SevenNet-0 (machine-learned potential) gives Cu$_{3}$AgZr$_{2}$ [P3m1] an elastic stiffness c11 of 97.75 GPa, an elastic stiffness c12 of 108.9 GPa, an elastic stiffness c13 of 89.53 GPa, an elastic stiffness c33 of 193.2 GPa and an elastic stiffness c44 of 32.21 GPa.
MACE-MPA-0 (machine-learned potential) gives AlIn [Pm$\bar{3}$m] an elastic stiffness c11 of 22.28 GPa, an elastic stiffness c12 of 47.34 GPa and an elastic stiffness c44 of 2.73 GPa.
MACE-MPA-0 (machine-learned potential) predicts that ZnHgOS [P3m1] has an elastic stiffness c11 of 29.58 GPa, an elastic stiffness c12 of 95.69 GPa, an elastic stiffness c13 of 47.00 GPa, an elastic stiffness c33 of 130.0 GPa and an elastic stiffness c44 of 8.83 GPa.
r²SCAN predicts that ZnInH$_{3}$ [Pm$\bar{3}$m] (remark: doubtful: the cell is unstable against strain in DFT) has an elastic stiffness c11 of 34.88 GPa, an elastic stiffness c12 of 63.39 GPa and an elastic stiffness c44 of 36.15 GPa.
GGA-PBEsol predicts that Ti [Im$\bar{3}$m] (remark: doubtful: the cell is unstable against strain in DFT) has an elastic stiffness c11 of 99.11 GPa, an elastic stiffness c12 of 118.8 GPa and an elastic stiffness c44 of 39.89 GPa.
GGA-PBEsol gives Al$_{6}$La [Pm$\bar{3}$m] (remark: doubtful: the cell is unstable against strain in DFT) an elastic stiffness c11 of 92.22 GPa, an elastic stiffness c12 of 12.85 GPa and an elastic stiffness c44 of -20.83 GPa.
MACE-MPA-0+D3(BJ) (machine-learned potential) predicts that PbSiCl6 [P312] has an elastic stiffness c11 of 18.11 GPa, an elastic stiffness c12 of 18.47 GPa, an elastic stiffness c13 of 2.87 GPa, an elastic stiffness c33 of 20.71 GPa and an elastic stiffness c44 of 0.88 GPa.
MACE-MPA-0 (machine-learned potential) gives NbKS$_{3}$ [R3m] an elastic stiffness c11 of 63.34 GPa, an elastic stiffness c12 of 42.25 GPa, an elastic stiffness c13 of 23.97 GPa, an elastic stiffness c33 of 61.03 GPa and an elastic stiffness c44 of -3.24 GPa.
SevenNet-0 (machine-learned potential) gives MgGeSi$_{2}$N$_{4}$ [I$\bar{4}$] (remark: doubtful: it relaxed to a cell whose proportions differ from the given one's by over 8%) an elastic stiffness c11 of 228.0 GPa, an elastic stiffness c12 of 124.7 GPa, an elastic stiffness c13 of 131.6 GPa, an elastic stiffness c33 of 200.9 GPa and an elastic stiffness c44 of -27.59 GPa.
GGA-PBEsol gives TiGe [F$\bar{4}$3m] (remark: doubtful: the cell is unstable against strain in DFT) an elastic stiffness c11 of 53.13 GPa, an elastic stiffness c12 of 71.37 GPa and an elastic stiffness c44 of -18.15 GPa.
PET-OMat-S (machine-learned potential) gives Si [Pm$\bar{3}$m] an elastic stiffness c11 of 209.5 GPa, an elastic stiffness c12 of 57.61 GPa and an elastic stiffness c44 of -2.90 GPa.
MACE-MPA-0 (machine-learned potential) predicts that Bi$_{3}$AlO$_{6}$ [R3] has an elastic stiffness c11 of 125.2 GPa, an elastic stiffness c12 of 109.5 GPa, an elastic stiffness c13 of 43.96 GPa, an elastic stiffness c33 of 92.44 GPa and an elastic stiffness c44 of 13.89 GPa.
PET-OMAD-S (machine-learned potential) gives Nb$_{2}$C [Fd$\bar{3}$m] (remark: doubtful: the cell is unstable against strain in DFT) an elastic stiffness c11 of 152.9 GPa, an elastic stiffness c12 of 192.1 GPa and an elastic stiffness c44 of 71.13 GPa.
SevenNet-l3i5 (machine-learned potential) gives Ni3Cu3Sn2 [R-3m] an elastic stiffness c11 of 213.2 GPa, an elastic stiffness c12 of 148.6 GPa, an elastic stiffness c13 of 94.79 GPa, an elastic stiffness c33 of 230.8 GPa and an elastic stiffness c44 of 9.86 GPa.
r²SCAN predicts that cubic Ag2O [Pn-3m] (remark: doubtful: the cell is unstable against strain in DFT) has an elastic stiffness c11 of 84.19 GPa, an elastic stiffness c12 of 82.86 GPa and an elastic stiffness c44 of -0.85 GPa.
PET-MAD-S 1.6 (machine-learned potential) gives B$_{3}$ScAl$_{2}$N$_{6}$ [P31m] an elastic stiffness c11 of 183.9 GPa, an elastic stiffness c12 of 322.6 GPa, an elastic stiffness c13 of 142.8 GPa, an elastic stiffness c33 of 601.6 GPa and an elastic stiffness c44 of 18.14 GPa.
r²SCAN gives AlZn [Pm$\bar{3}$m] (remark: doubtful: the cell is unstable against strain in DFT) an elastic stiffness c11 of 49.92 GPa, an elastic stiffness c12 of 95.86 GPa and an elastic stiffness c44 of 28.74 GPa.
GGA-PBE gives Ni [Fm-3m] an elastic stiffness c11 of 272.7 GPa, an elastic stiffness c12 of 153.7 GPa and an elastic stiffness c44 of 128.1 GPa. As measured, Ni (Fm-3m) has a C11 of 246.5 GPa (single crystal, 293 K, adiabatic), a C12 of 147.3 GPa (cubic, single crystal, 298 K) and a C44 of 124.2 GPa (fcc).
MACE-MPA-0 (machine-learned potential) gives Sr2TiVTe6 [P-3m1] an elastic stiffness c11 of 45.15 GPa, an elastic stiffness c12 of 31.50 GPa, an elastic stiffness c13 of 20.92 GPa, an elastic stiffness c33 of 33.94 GPa and an elastic stiffness c44 of -25.50 GPa.
MACE-MPA-0 (machine-learned potential) gives Zn$_{2}$NiAu [Fm$\bar{3}$m] (remark: doubtful: the cell is unstable against strain in DFT) an elastic stiffness c11 of 122.3 GPa, an elastic stiffness c12 of 137.1 GPa and an elastic stiffness c44 of 63.91 GPa.
MACE-MPA-0 (machine-learned potential) predicts that ScLu$_{2}$LaO$_{6}$ [P3m1] has an elastic stiffness c11 of 215.4 GPa, an elastic stiffness c12 of 156.4 GPa, an elastic stiffness c13 of 99.71 GPa, an elastic stiffness c33 of 165.2 GPa and an elastic stiffness c44 of 71.39 GPa.
MACE-MPA-0 (machine-learned potential) gives PbInSi [P6$_{3}$/mmc] an elastic stiffness c11 of 49.33 GPa, an elastic stiffness c12 of 53.46 GPa, an elastic stiffness c13 of 32.99 GPa, an elastic stiffness c33 of 67.60 GPa and an elastic stiffness c44 of 6.65 GPa.
SevenNet-l3i5+D3(BJ) (machine-learned potential) gives CaNa$_{2}$H$_{2}$Cl$_{2}$ [P4/mmm] (remark: doubtful: the cell is unstable against strain in DFT) an elastic stiffness c11 of 56.07 GPa, an elastic stiffness c12 of 7.12 GPa, an elastic stiffness c13 of 1.64 GPa, an elastic stiffness c33 of 13.22 GPa and an elastic stiffness c44 of -2.20 GPa.
PET-MAD-S 1.6 (machine-learned potential) predicts that Ag$_{3}$In [Fm$\bar{3}$m] has an elastic stiffness c11 of 72.94 GPa, an elastic stiffness c12 of 75.67 GPa and an elastic stiffness c44 of 52.32 GPa.